Compound  Space group  Theory  Remark  Bulk elastic modulus [GPa]
KRb2Tl3I6  C2/m  r2SCAN  -  14
BaRuIrAs2  I-4m2  PBEsol  -  91
IrAu2Zn5  I4/mmm  MACE-MPA-0 (machine-learned potential)  -  130
Nb6Mo  C2/m  PET-OMAD-S (machine-learned potential)  -  161
Ta4NbW  P4/mmm  PBEsol  -  221
BaSr2La4O9  R3  MACE-MPA-0 (machine-learned potential)  -  84
PbSnSSe  P2_1/m  PBEsol  -  56
Ba2SrGaO  P4/mmm  r2SCAN  -  37
Mg2AlNb6C3  Cm  r2SCAN  -  149
InAlPAs  P2221  PBEsol  -  70
Ti6Nb3FeCo2  Cmmm  r2SCAN  doubtful  147
MgZnGa  P-6m2  PBEsol  -  61
La3Cu  Pnma  PET-OMat-S (machine-learned potential)  -  29
MgTe  Cmc2_1  HSE06  -  37
ZrSn2S5Se  Cm  PET-OMat-S+D3(BJ) (machine-learned potential)  -  32
V4CuAgGa2  Pm  MACE-MPA-0 (machine-learned potential)  -  121
Sc2Pt11AuIn2  I4/mmm  PET-OMAD-S (machine-learned potential)  -  186
La2YScO6  P-6m2  MACE-MPA-0+D3(BJ) (machine-learned potential)  -  107
RbCdBiBr5Cl  P1  PET-OMAD-S (machine-learned potential)  -  11
Nb2CoSi2  C2/m  MACE-MPA-0 (machine-learned potential)  -  232
CaB2SiO6  R-3  PBEsol  -  148
Cs2Li3I5  C2/m  MACE-MPA-0 (machine-learned potential)  -  10
TiPdAu  I4mm  PBEsol  -  186
Li2AlGaTe4  I-4  PBEsol  -  30
Sc2Ru3In  Cmmm  PET-OMAD-S (machine-learned potential)  -  154
Ga3B2P3Sb2  R3m  MACE-MPA-0 (machine-learned potential)  -  78
Ni2Fe2Co2Pd  Pm  EAM (force field)  -  155
V4CrMn  P4/mmm  MACE-MPA-0 (machine-learned potential)  -  228
CoPTe  P2_13  PET-OMat-S (machine-learned potential)  -  123
Cs4BeP2  R-3m  r2SCAN  -  15
V2Pd  P4/nmm  r2SCAN  -  192
Cu2In2Te3S  C2  PET-OMat-S (machine-learned potential)  -  47